Computed values

Y2InSn3 (Amm2), (102) surface
functional: r2SCAN
surface energy: 0.86 J/m2

(110) Ag2GeTeS2 surface (No. 9)
functional: r2SCAN
surface energy: 0.26 J/m2

(310) KBa4O5 surface (No. 87)
functional: r2SCAN+rVV10
surface energy: 0.47 J/m2

(101) Ba2LaAgF8 surface (No. 139)
functional: r2SCAN
surface energy: 0.49 J/m2

(100) Rb2AlF5 surface (No. 123)
functional: r2SCAN
remark: may be polar
surface energy: 1.25 J/m2

(0001) LiAcBi surface (No. 187)
functional: PBEsol
surface energy: 0.86 J/m2

(20-21) HfMoC2 surface (No. 194)
functional: r2SCAN
surface energy: 2.98 J/m2

(310) AsTeSe4 surface (No. 12)
functional: r2SCAN+rVV10
remark: perhaps lowered by a distortion
surface energy: 0.25 J/m2

(110) CsCl-type PdAl surface
functional: r2SCAN
surface energy: 1.33 J/m2

(11-23) Pd3Se2 surface (No. 155)
functional: r2SCAN
surface energy: 0.66 J/m2

(111) Ca6CdMnO8 surface (No. 123)
functional: r2SCAN+U
surface energy: 1.71 J/m2

(10-11) BaRu2O6 surface (No. 162)
functional: r2SCAN
surface energy: 0.75 J/m2

NbW4 (R-3m), (11-20) surface
functional: r2SCAN
surface energy: 3.29 J/m2

(1-11) BiTiNbO6 surface (No. 1)
functional: r2SCAN
surface energy: 0.62 J/m2

(001) Cd3SiO5 surface (No. 129)
functional: r2SCAN
surface energy: 1.18 J/m2

(112) Y2Ni surface (No. 62), no spin
functional: r2SCAN
surface energy: 1.14 J/m2